Al(CH₃CH(CH₂)CH₃)I* ⟶ AlI* + CH₃CH(CH₂)CH₃* over the Al termination of D023-type ZrAl₃(110)
functional: RPBE//rev-vdW-DF2
remark: this method puts whole depositions too far uphill
energy of reaction with all species adsorbed separately: 0.31 eV